DFT results

Crystal & Functional & Remark & Result \\
\hline
SrZrO3/BaxSr1−xZrO3 (x = 0.5) (substrate: PbZrO3(001)) & a dielectric-dependent hybrid+SOC & this method failed a lab check: barrier for electrons & conduction-band edge of Ba0.5Sr0.5ZrO3 above that of SrZrO3 -0.335 eV \\
GaSb(110)/La2TiO5(001) interface & r2SCAN+rVV10 & - & interfacial work of separation 0.776 J/m2; shortest interatomic distance across the interface 1.85 angstrom; interface dipole potential step ΔV 1.50 eV \\
hexagonal Si3N4(0001)/YOF(0001) interface & r2SCAN+rVV10 & - & interfacial work of separation 1.90 J/m2; shortest interatomic distance across the interface 1.67 angstrom; interface dipole potential step ΔV 1.92 eV \\
TlBiS2(0001)/GeSb2Te4(0001) interface & r2SCAN+rVV10 & - & interfacial work of separation 0.268 J/m2; shortest interatomic distance across the interface 3.48 angstrom; interface dipole potential step ΔV -0.117 eV \\
β-AlGaO3/β-(InxGa1−x)2O3 (x = 0.125) (substrate: β-Ga2O3(−201)) & a dielectric-dependent hybrid+SOC & this method failed a lab check: barrier for holes & valence-band edge of β-AlGaO3 above that of β-In0.25Ga1.75O3 -0.298 eV \\
AlF3(10-14)/SnO2(110) heterojunction, lattice match 3 & r2SCAN+rVV10 with HSE06 band edges & - & valence-band edge of AlF3 above that of SnO2 -2.79 eV; conduction-band edge of AlF3 above that of SnO2 5.10 eV \\
RbLaSe2(0001)/CaI2(0001) interface & r2SCAN+rVV10 & - & interfacial work of separation 0.148 J/m2; shortest interatomic distance across the interface 3.82 angstrom; interface dipole potential step ΔV -0.477 eV \\
InxAl1−xP (x = 0.875)/InAs (substrate: InP(001)) & HSE06+SOC & - & conduction-band edge of InAs above that of In0.875Al0.125P -0.641 eV; valence-band edge of In0.875Al0.125P above that of InAs -0.613 eV; computed Eg(In0.875Al0.125P) 1.57 eV; computed Eg(InAs) 0.319 eV \\